Simulation summary

formula; system; method; remark; result
SiClI3* on Si-terminated CoSi2(111); -; rev-vdW-DF2; -; "length of the Cl–Si bond in the adsorbed state 2.05 angstrom; length of the Si–I bond in the adsorbed state 2.46 angstrom"
Si-terminated PtSi(011) slab (axes b < a < c) carrying adsorbed SiH2Cl2; -; rev-vdW-DF2; -; "length of the Cl–Si bond in the adsorbed state 2.06 angstrom; longest Si–H bond in the adsorbed species 1.49 angstrom"
Si2Cl6 adsorbed on Ni/Si-terminated NiSi(111) precovered with 2.6 Si per nm²; 1.16 nm² cell; rev-vdW-DF2; -; "length of the Cl–Si bond in the adsorbed state 2.05 angstrom; intramolecular Si–Si bond length of the adsorbed species 2.36 angstrom"
SiH2Cl2(ads) on Si-terminated WSi2(112), tetragonal phase; -; rev-vdW-DF2; -; "length of the Cl–Si bond in the adsorbed state 2.06 angstrom; length of the Si–H bond in the adsorbed state 1.48 angstrom"
SiHCl3 adsorbed on the Co(0001) surface; -; rev-vdW-DF2; some starts fell apart, so it may be short-lived; "length of the Cl–Si bond in the adsorbed state 2.05 angstrom; length of the Si–H bond in the adsorbed state 1.48 angstrom"
SiCl4 adsorbed on Si-terminated tetragonal MoSi2(112) precovered with 3.2 CH per nm²; surface cell area 1.24 nm²; rev-vdW-DF2; -; length of the Cl–Si bond in the adsorbed state 2.04 angstrom